According to PET-OMAD-S (machine-learned potential), IrRhZnAl [F-43m] has a longitudinal speed of sound in a polycrystal of 5.306 km/s, a transverse speed of sound in a polycrystal of 2.871 km/s and an elastic Debye temperature of 403.4 K.